Crystal  Symmetry  Method  Result
LaNiSi2  Cmcm  DFT (r2SCAN)  magnitude of CQ(Ni) 6.28 MHz; maximum nickel nuclear quadrupole resonance (NQR) frequency 3.20 MHz
triclinic KCaCu2Cl6  P-1  r2SCAN+U+rVV10  magnitude of CQ(Ca) 0.778 MHz; maximum calcium nuclear quadrupole resonance (NQR) frequency 0.166 MHz; principal EFG component Vzz at the Cu site 2.22 ×10²¹ V/m²; EFG asymmetry (Cu) 0.88; magnitude of CQ(Cu) 11.8 MHz; maximum copper nuclear quadrupole resonance (NQR) frequency 6.63 MHz
tetragonal TiNb2Al2  P4/mbm  DFT (r2SCAN)  magnitude of CQ(Nb) 32.8 MHz; maximum niobium nuclear quadrupole resonance (NQR) frequency 5.27 MHz; principal EFG component Vzz at the Al site 0.60 ×10²¹ V/m²; EFG asymmetry (Al) 0.17; magnitude of CQ(Al) 2.14 MHz; maximum aluminum nuclear quadrupole resonance (NQR) frequency 0.638 MHz
monoclinic Gd(OH)2Cl  P21/m  DFT (r2SCAN)  magnitude of CQ(Cl) 6.87 MHz; maximum chlorine nuclear quadrupole resonance (NQR) frequency 3.77 MHz